DFT results

bare a-InGaZnO$_{4}$ surface, surface Zn atom (bonded to 3 O, and to Cl of the adsorbate; 1.7 Å below the adsorbate-free surface's top heavy atom) beside reacted Si2Cl6 (split into Cl5Si2 (on O and Zn) and Cl (on Ga)), surface concentration Γ = 0.86 nm⁻² by PBEsol ΔSCF on r²SCAN+rVV10 geometries (remark: its lab check passed, but had no case like this; one small patch, and a learned potential made the glass; its calibration, in a metal, may not carry over; other products may be lower) -> core-level Zn 2p3/2 binding energy (from the vacuum level of the adsorbate-free surface, calibrated to one measured line) 1027.49 eV
Sr$_{4}$Hf$_{3}$O$_{10}$ in P2$_{1}$/c by r²SCAN+rVV10 (remark: this method missed its lab check; the Ruddlesden-Popper cell can't hold tilts that may lower it) -> calculated band gap 4.76 eV
wurtzite GaN with Er on 33.3% of the cation sites, stress-free, one quasi-random Ga32Er16N48 cell, single domain by DFT-HSE06 (remark: not checked against measurements) -> elastic constant C11 248 GPa, elastic constant C12 126 GPa, elastic constant C13 116 GPa, elastic constant C33 220 GPa, elastic constant C44 69 GPa
beta-gallium sesquioxide in C2/m, ($\mathrm{S_{O}}$ + $\mathrm{H_{i}}$) complex, charge +1, at a 3-fold site of O, C1 symmetry, local vibrational mode: the 2nd highest of 2, a bend or wag of H across its bond to O by DFT-r2SCAN (remark: the structure may be metastable in r2SCAN) -> isotope shift of the harmonic wavenumber (¹⁸O in place of ¹⁶O at an O 0.98 Å from the defect's H) -2.5 cm-1
reaction 1/2 [NiCl2]2(g) + 5/2 SiH3N(CH3)2(g) → NiSi2(s) + 1/2 SiCl4(g) + 5/2 HN(CH3)2(g) + 5/2 H2(g) by r²SCAN+rVV10//rev-vdW-DF2 (remark: this method missed its lab check, putting depositions too far uphill) -> electronic reaction energy -2.97 eV, reaction free energy with each gas at 1 bar (200 °C) -3.93 eV, reaction free energy with each gas at 1 bar (300 °C) -4.15 eV, reaction free energy with each gas at 1 bar (400 °C) -4.36 eV
the gas-phase reaction Si(CH3)3(N(CH3)2) + Si(NH2)4 → Si(CH3)3(NH2) + Si(NH2)3(N(CH3)2), second reactant: a molecular model of an amino group; surface modeled: silicon nitride by CCSD(T)//ωB97X-D3(BJ) (remark: not checked against measurements) -> reaction enthalpy at 298 K 3.0 kJ/mol
amorphous La2Si2O7, reaction La-O + H2O → La-OH + H-O of one molecule with one La-O bond, at one 2.51 Å bond picked as typical, with the attacked La bonded to 7 O, and the leaving O to 1 Si and 2 La at angles of 97° and 136° to the bond, with the molecule beside it, before it reacts by r²SCAN+rVV10 (remark: a learned potential made the glass; other bonds change too) -> distance from the attacked La to the leaving O 4.08 Å, distance from the attacked La to the molecule's O 2.40 Å, distance from the molecule's O to the transferred H 1.08 Å, distance from the leaving O to the transferred H 1.34 Å
Si(111) with a full layer of H, one on each top Si atom, etch step (*Si)SiHF2 → *SiH + SiF2(g) (SiF2 leaving), A = 1.15 nm² per surface cell by transition-state theory on rev-vdW-DF2//r²SCAN+rVV10 (remark: r2SCAN+rVV10 missed its lab check on barriers) -> log10 of the rate constant of crossing the barrier in s⁻¹ (25 °C) -22.2, log10 of the rate constant of crossing the barrier in s⁻¹ (250 °C) -7.1, log10 of the rate constant of crossing the barrier in s⁻¹ (600 °C) 0.9
gas-phase reaction Ga(NEt2)3 + H2O → Ga(NEt2)2(OH) + HNEt2 by PBE0-D3(BJ) (remark: not checked against measurements) -> reaction enthalpy at 298 K -24.2 kJ/mol, reaction entropy at 298 K and 1 bar 47 J/(mol K)
Mn-doped Ir(100) (one substitutional dopant, site 3.8 Å below the surface) by rev-vdW-DF2 (remark: this method missed its lab check on pure metals; the real surface reconstructs, unlike this one) -> substitution energy (Mn taken from a free Mn atom, Ir returned to solid Ir) -4.37 eV
4H-SiC in P63mc, interstitial H next to interstitial N, 4H polytype, charge +1, spin 1/2, about Cs symmetry by PBEsol on HSE06 geometries -> net spin on all the C atoms 0.45 electrons, net spin on all the H atoms 0.01 electrons, net spin on all the N atoms 0.36 electrons, net spin on all the Si atoms 0.18 electrons
the gas-phase dissociative ionization e⁻ + IrO2Cl → IrO2⁺ + Cl + 2 e⁻ by CCSD(T)//ωB97X-D3(BJ) (remark: not checked against measurements; some of this molecule's thresholds have a large triples correction) -> thermochemical threshold energy at 0 K 13.77 eV